formula & system & functional & remark & Ru-C distance in the transition state (breaking bond) [Å] & magnitude of the transition state's imaginary frequency (rigid slab) [cm-1] & net Bader charge on the adsorbate in the transition state [e] & zero-point correction to the forward barrier [eV] \\
\hline
the reaction Ru(EtCp)2* → Ru(EtCp)* + (EtCp)* on Ru(10-15) precovered with 5.9 O per nm² & 1.69 nm² cell & rev-vdW-DF2 & the layer rearranges into a higher form than its reference, and a lower one may exist; the search may have missed a lower arrangement of the layer & 2.97 & 70 & 0.22 & 0.00 \\